Simulation summary

We ran GLLB-SC on kochkarite (PbBi4Te7) (space group P-3m1) (+2.4% uniaxial strain along [11-20]) and found that its harmonic mean of the directional hole effective masses is 0.095 m_0.
We ran PBE on Cs2LiBiBr6 (space group Fm-3m) and found that its harmonic mean of the directional hole effective masses is 1.729 m_0.
When In3GaP4 (space group Amm2) is calculated with GLLB-SC, the harmonic mean of the directional hole effective masses is 0.218 m_0.
We ran LDA on TiSi3O8 (space group R-3m) and found that its harmonic mean of the directional hole effective masses is 1.447 m_0.
When WMoO6 (space group Pmm2) is calculated with r²SCAN (remark: doubtful), the harmonic mean of the directional hole effective masses is 1.633 m_0.
When AlB5N3As3 (space group C2) is calculated with PBE+D3(BJ), the harmonic mean of the directional hole effective masses is 0.469 m_0.
We ran r²SCAN on PbBeS2 (space group P3m1) (remark: doubtful) and found that its harmonic mean of the directional hole effective masses is 0.603 m_0.
When Sn2Ge2SeTe3 (space group Cm) (+0.8% uniaxial strain along [001]) is calculated with AM05 (remark: doubtful), the harmonic mean of the directional hole effective masses is 0.264 m_0.
When Pb2HfTiO6 (space group P4mm) (+1.5% biaxial strain in the (100) plane) is calculated with r²SCAN, the harmonic mean of the directional hole effective masses is 0.577 m_0, the E_strain is 4.142 meV atom⁻¹ and the mean in-plane stress (negative in compression) is 3.172 GPa.
We ran LDA on ZrGeO4 (space group Cmmm) and found that its harmonic mean of the directional hole effective masses is 1.646 m_0, its VRH shear modulus G is 111.6 GPa, its aggregate Young's modulus Y (VRH) is 288.4 GPa, its polycrystalline Poisson's ratio ν (Hill average) is 0.292 and its speed of sound (longitudinal, polycrystalline) is 8.075 km/s.
When a two-dimensional (2D) nanosheet of Pt4SeS7 (+2% biaxial strain in its plane) is calculated with GLLB-SC, the harmonic mean of the directional hole effective masses is 1.534 m_0.
When YInN2 (space group C2/m) is calculated with PBEsol (remark: doubtful), the harmonic mean of the directional hole effective masses is 0.485 m_0.